Computed values

Task: estimate the r2SCAN result for trigonal Rb3LuNb2O8 (P-3m1, no. 164).
Answer: net magnetic moment 0.0 μB per atom

Q: What does r2SCAN give for trigonal Ni2Pd3Cu (P-3m1, no. 164)?
A: The shear modulus is 70 GPa and the Young's modulus is 186 GPa.

Task: estimate the r2SCAN+rVV10 result for monoclinic Pd5Te3 (P2, no. 3).
Answer: density 9.30 g/cm³, energy above competing phases 23 meV/atom, cohesive energy 4.07 eV/atom and states at Fermi level 0.32 per eV per atom

Q: What does r2SCAN give for tetragonal Co2B(101) (I4/mcm, no. 140)?
A: The work function is 4.4 eV.

Q: What does r2SCAN give for Nb3GaC (Cmcm)?
A: The net magnetic moment is 0.0 μB per atom.

Task: estimate the UppASD on a fit to orders in HSE06 result for CuNiO2 (I41/amd).
Answer: Néel temperature that the spin dynamics takes 610 K, frequency of the highest magnons at 300 K 51.4 THz and width of the highest magnons' line at 300 K 3.4 THz

Task: estimate the PBEsol with spin-orbit coupling result for rhombohedral LiHgInSb2 (R3m, no. 160).
Answer: inversion energy by PBEsol (negative if inverted) -0.24 eV

Task: estimate the r2SCAN result for tetragonal Fe9Co4 (I4/m, no. 87).
Answer: volume 12 Å³ per atom

Q: What does r2SCAN give for monoclinic La2Fe3Sn5 (C2/m, no. 12)?
A: The density is 7.58 g/cm³, the energy above competing phases is 185 meV/atom, the cohesive energy is 4.08 eV/atom and the states at Fermi level is 0.43 per eV per atom.

Q: What does r2SCAN give for tetragonal BaMgCo2N2 (P42/mcm, no. 132)?
A: The density is 5.46 g/cm³ and the cohesive energy is 4.11 eV/atom.

When NbB (Cmcm) is measured, the work function is 3.58 eV (extrapolated to 0 K from linear high-temperature dependence).
Q: What does r2SCAN give for tetragonal NbB(110) (I41/amd, no. 141)?
A: The work function is 4.1 eV.

Q: What does r2SCAN+rVV10 give for triclinic RhMo2Te4 (P-1, no. 2)?
A: The density is 7.63 g/cm³, the energy above competing phases is 9 meV/atom, the cohesive energy is 4.32 eV/atom and the states at Fermi level is 0.36 per eV per atom.

Task: estimate the r2SCAN result for Sr2Th4H13 (P4mm).
Answer: density 7.39 g/cm³, energy above competing phases 52 meV/atom, cohesive energy 3.58 eV/atom and states at Fermi level 0.29 per eV per atom

Q: What does r2SCAN give for Mn3GeB (Pm-3m)?
A: The net magnetic moment is 2.1 μB per atom.

Task: estimate the PET-MAD, harmonic, on a structure that the potential relaxed and DFT didn't result for monoclinic Cu5Si3 (P21/m, no. 11).
Answer: lowest optical phonon at Γ (negative if imaginary) by a learned potential 21 cm⁻¹, highest phonon at Γ without the LO shift by a learned potential 477 cm⁻¹, lowest phonon among the waves that double the cell (negative if imaginary) by a learned potential 8 cm⁻¹, most imaginary phonon (negative, or 0 if there is none) by a learned potential 0 cm⁻¹, top of the phonon spectrum by a learned potential 477 cm⁻¹ and mean phonon frequency by a learned potential 211 cm⁻¹

Task: estimate the HSE06+D3 result for trigonal CoGa2VTe6 (P-3m1, no. 164) (remark: the magnetic order is undecided).
Answer: largest atomic moment 2.55 μB, magnetisation 0.13 T and lead of parallel spins over the best other order 81 meV per magnetic atom

Q: What does HSE06+D3 give for Cu3Sn2O5 (Cmc21)?
A: The volume is 11 Å³ per atom.

Q: What does r2SCAN+rVV10, quasi-harmonic to first order give for rhombohedral Mg2Hf3Ta2N8H2 (R-3m, no. 166)?
A: The thermal expansion along c at 300 K by r2SCAN is 11.4 10⁻⁶/K.

Q: What does r2SCAN give for monoclinic LaRhB (C2/m, no. 12)?
A: The density is 7.45 g/cm³, the cohesive energy is 5.56 eV/atom and the states at Fermi level is 0.506 per eV per atom.

Task: estimate the r2SCAN+rVV10 result for GaCrGeS5 (Pnma).
Answer: density 3.35 g/cm³, energy above competing phases 40 meV/atom and cohesive energy 3.98 eV/atom

Task: estimate the r2SCAN+U result for orthorhombic MnFe2O4 (Imma, no. 74).
Answer: shear modulus 71 GPa and Young's modulus 190 GPa

Q: What does r2SCAN give for ZrCoRh2 (I4/mmm)?
A: The density is 9.75 g/cm³ and the cohesive energy is 5.80 eV/atom.

Q: What does HSE06 give for tetragonal Li2CuAsS4 (I-4, no. 82)?
A: The computed least direct gap is 2.52 eV.

Task: estimate the r2SCAN+rVV10 result for tetragonal NiGaSbS4 (P-42m, no. 111).
Answer: formation energy -0.2 eV per atom